r2SCAN run on orthorhombic Sc₂CoB₆ (scandium cobalt boride) (Pbam) finished: C11 = 538 GPa, C12 = 87.8 GPa, C13 = 71.9 GPa, C22 = 530 GPa, C23 = 63.4 GPa, C33 = 373 GPa
r2SCAN run on trigonal RbWAsO₆ (P312) finished: convex hull distance ΔE_hull = 85 meV per atom, cohesive energy (E_coh) = 5.07 eV per atom, ρ = 5.21 g/cm³, formation enthalpy with spin-orbit coupling = -1.883 eV per atom
r2SCAN run on Cs2Ti(IO3)6 (R-3) finished: Cs 5p electron count per atom (filled states) = 6.0, occupied Cs 5p band centre relative to the VBM = -5.50 eV, Ti 3d electron count per atom (filled states) = 1.9, occupied Ti 3d band centre relative to the VBM = -3.55 eV, I 5p electron count per atom (filled states) = 2.2, occupied I 5p band centre relative to the VBM = -4.94 eV
r2SCAN run on tetragonal CuFe₃Cr₈S₁₆ (copper iron chromium sulfide) (P-4m2) finished: Cu 3d electron count per atom (filled states) = 9.7, E_F-referenced center of mass of the occupied Cu 3d partial DOS = -2.01 eV, Fe 3d electron count per atom (filled states) = 6.3, E_F-referenced center of mass of the occupied Fe 3d partial DOS = -3.70 eV, Cr 3d electron count per atom (filled states) = 4.7, E_F-referenced center of mass of the occupied Cr 3d partial DOS = -2.67 eV